DFT results

zinc silicon nitride in P3m1, trigonal was studied in r2SCAN0, where its computed bandgap energy equals 2.88 eV. O4Pr2Zn in I4/mmm, tetragonal was studied in PBEsol, where its D_calc equals 7.353 g/cm³, its mean nearest-neighbour distance equals 2.175 angstrom, its lattice parameter a equals 3.963 angstrom, its cell length c equals 11.82 angstrom and its mean bond length between the Zn site and its 4 nearest neighbours equals 1.982 angstrom. Within HSE06, Pb8S7Se in P2/m (-1.5% biaxial strain in the (001) plane) is found to have a computed minimum direct energy gap of 0.674 eV. MgAgAs-type AuScSn was studied in HSE06, where its computed bandgap energy equals 0.32 eV.